Formula & Symmetry & System & Method & Remark & Average in-plane stress (σ$_{xx}$ + σ$_{yy}$)/2 (tensile > 0) [GPa] \\
\hline
LuTaO4 & P2/c & -1.5% biaxial strain in the (001) plane & PBE & - & -3.832 \\
SiSn & No. 186 & under biaxial strain of -0.5% in the (0001) plane & PBE & doubtful & -0.549 \\
Ge$_2$Ga$_2$Te$_5$ & No. 164 & under biaxial strain of +2% in the (0001) plane & r2SCAN+rVV10 & - & 1.799 \\
FePb2TaO6 & Fm-3m & -2% biaxial strain in the (111) plane & PBEsol & - & -6.034 \\
KZnP & No. 194 & under biaxial strain of +1% in the (0001) plane & PBE & - & 1.369 \\
SrLaCuO$_4$ & No. 65 & (001) in-plane biaxial strain of -2.4%, no out-of-plane cell relaxation & PBEsol & doubtful & -9.228 \\
Fe$_2$CoNi & No. 123 & under biaxial strain of +0.5% in the (001) plane & PW91 & doubtful & 0.044 \\
ZnSiO$_3$ & No. 12 & under biaxial strain of -2.4% in the (010) plane & PBE & - & -9.805 \\
Ge$_3$Si & No. 156 & under biaxial strain of +2.4% in the (0001) plane & PBEsol & - & 3.774 \\
BiSb & No. 160 & under biaxial strain of +3% in the (11$\bar{2}$0) plane & PBEsol & - & 2.045 \\
Lu2TaNbO8 & P2 & +2.4% biaxial strain in the (010) plane, other dimensions held & PBE & - & 8.620 \\
L10 TiGa & No. 123 & under biaxial strain of -1.2% in the (001) plane & PBEsol & doubtful & -2.493 \\
TaTe4 & P4/mcc & -3.6% biaxial strain in the (001) plane & r²SCAN & - & -4.294 \\
ScLuO$_3$ & No. 156 & (0001) in-plane biaxial strain of +3.6%, no out-of-plane cell relaxation & PBE & - & 12.47 \\
MoWO$_6$ & No. 99 & under biaxial strain of +1.2% in the (110) plane & PBEsol & - & 4.329 \\
K2TaNbO6 & R3m & -4.5% biaxial strain in the (11-20) plane & r²SCAN & - & -19.38 \\
KLaNBr & No. 160 & (11$\bar{2}$0) in-plane biaxial strain of +1.6%, no out-of-plane cell relaxation & PBEsol & - & 1.524 \\
Ge$_3$Si$_3$N$_8$ & No. 146 & under biaxial strain of -1.6% in the (10$\bar{1}$0) plane & PBEsol & - & -7.298 \\
TaNbN$_2$ & No. 25 & (010) in-plane biaxial strain of +2%, no out-of-plane cell relaxation & PBE & - & 15.01 \\
CsSnBrI2 perovskite & P4/mmm & -0.75% biaxial strain in the (001) plane & rev-vdW-DF2 & - & -0.351 \\
fluorite-type NiSi$_2$ & - & (110) in-plane biaxial strain of -2.4%, no out-of-plane cell relaxation & LDA & doubtful & -10.52 \\
SiO2 & C2 & +2% biaxial strain in the (001) plane, other dimensions held & PBE & - & 2.878 \\
SnWO$_5$ & No. 26 & under biaxial strain of -0.8% in the (100) plane & MACE-MPA-0 (machine-learned potential) & doubtful: it relaxed to a cell whose proportions differ from the given one's by over 8% & -0.395 \\
TiGeSi$_2$O$_8$ & No. 71 & under biaxial strain of -1% in the (100) plane & rSCAN & doubtful: the result may have an error that comes from the set-up or the analysis & -4.540 \\